a-Si₃N₄ with an areal density of 4.3 per nm² for NH₂ and 4.3 per nm² for NH, reaction [C5H7O2]* + MoCp2H2 → H* + [C5H7O2]MoH(C5H5)2 (MoCp2H2 = bis(cyclopentadienyl)dihydridomolybdenum) at a full inhibitor layer of acetylacetone (enol) (bound by Hacac + NH2* → C5H7O2* + NH3; 3.4 per nm²), 1.16 nm² periodic slab, gas held at 10 Pa by transition-state theory on HSE06-D3(BJ)//r2SCAN+rVV10 (remark: not checked against measurements; a structure isn't fully relaxed; from a constrained structure, not a true saddle; its edge-sharing tetrahedra may be unusually reactive; one patch of a glass that a learned potential made; the slab has a lower form; with estimated vibrations) => Arrhenius Ea of the reaction from the adsorbed state at 250 °C 6.43 eV, log k (base 10, k in s⁻¹) for the surface reaction from the adsorbed state at 250 °C -50.4, log10 of the reaction probability per impingement at T = 250 °C -61.9
amorphous SiO2 with 4.1 OH per nm², reaction O-H* + Hf(MeCp)2Me(OMe) → O-Hf(MeCp)2Me* + MeOH (Hf(MeCp)2Me(OMe) = methoxo(methyl)bis(methylcyclopentadienyl)hafnium) at a full inhibitor layer of (dimethylamino)trimethylsilane (bound by SiMe3(NMe2) + H* → SiC3H9* + C2H7N; 2.8 per nm²), 1.45 nm² cell, gas at 10 Pa by transition-state theory on HSE06-D3(BJ)//r2SCAN+rVV10 (remark: not checked against measurements; a higher saddle may lie on the way; one patch of a glass that a learned potential made; the slab has a lower form; with estimated vibrations) => Arrhenius Ea of the reaction from the adsorbed state at 250 °C 3.27 eV, log k (base 10, k in s⁻¹) for the surface reaction from the adsorbed state at 250 °C -21.4, log10 of the reaction probability per impingement at T = 250 °C -33.7
a-HfO₂ (6.7 OH/nm²), reaction O-H* + HfCp(OMe)3 → O-Hf(C5H5)(OMe)2* + MeOH (HfCp(OMe)3 = (cyclopentadienyl)trimethoxohafnium) at a full inhibitor layer of bis(dimethylamino)dimethylsilane (bound by SiMe2(NMe2)2 + H* → SiC4H12N* + C2H7N; 1.7 per nm²), less one molecule per cell,, 1.19 nm² periodic slab, gas held at 10 Pa by transition-state theory on HSE06-D3(BJ)//r2SCAN+rVV10 (remark: not checked against measurements; one patch of a glass that a learned potential made; with estimated vibrations) => Arrhenius Ea of the reaction from the adsorbed state at 250 °C 0.41 eV, log k (base 10, k in s⁻¹) for the surface reaction from the adsorbed state at 250 °C 9.2, log kb (base 10, backward reaction, s⁻¹) at 250 °C 13.0, log10 of the reaction probability per impingement at T = 250 °C 0.0
a-Al₂O₃ (7.2 OH/nm²), reaction O-H* + SnCl4 → O-SnCl3* + HCl, 1.11 nm² periodic slab, gas held at 10 Pa by transition-state theory on rev-vdW-DF2//r2SCAN+rVV10 (remark: this method missed its lab check on sticking probabilities; one patch of a glass that a learned potential made; other bonds change too; the products lie above the transition state; the slab has a lower form) => Arrhenius Ea of the reaction from the adsorbed state at 250 °C 0.47 eV, log k (base 10, k in s⁻¹) for the surface reaction from the adsorbed state at 250 °C 7.0, log10 of the reaction probability per impingement at T = 250 °C -0.8